Simulation summary

- MgCrAu6 (P4/mmm): DFT-r2SCAN mean interband ε2 from 800 to 2500 nm 38
- Pr2Zn17 (R-3m): DFT-r2SCAN mean interband ε2 from 800 to 2500 nm 46
- Sc3Ga3Al2 (Cmcm): DFT-r2SCAN mean interband ε2 from 800 to 2500 nm 39
- BaCa4Si3 (P4/mmm): DFT-r2SCAN mean interband ε2 from 800 to 2500 nm 6.8
- GaZr4N3 (P63/mmc): DFT-r2SCAN mean interband ε2 from 800 to 2500 nm 50
- Pt6AlSn (P4/mmm): DFT-r2SCAN mean interband ε2 from 800 to 2500 nm 24
- ZrTi4N (C2/c): DFT-r2SCAN mean interband ε2 from 800 to 2500 nm 45
- Zr2SbSe2 (R-3m): r2SCAN+rVV10 mean interband ε2 from 800 to 2500 nm 16
- LaNiSi3 (Cmmm): DFT-r2SCAN mean interband ε2 from 800 to 2500 nm 25
- Pd8Cu2Sn (C2/m): DFT-r2SCAN mean interband ε2 from 800 to 2500 nm 48
- Ba2Au5Ga2 (P4/mmm): DFT-r2SCAN mean interband ε2 from 800 to 2500 nm 23
- Ti6SnBi2 (P-62m): DFT-r2SCAN mean interband ε2 from 800 to 2500 nm 43
- Zr3IrAl3Si2 (P-62m): DFT-r2SCAN mean interband ε2 from 800 to 2500 nm 32
- Ti4C3As (P63/mmc): DFT-r2SCAN mean interband ε2 from 800 to 2500 nm 37
- Ti2Ru (Cmcm): DFT-r2SCAN mean interband ε2 from 800 to 2500 nm 35
- Nb4CoP (P4/mcc): DFT-r2SCAN mean interband ε2 from 800 to 2500 nm 48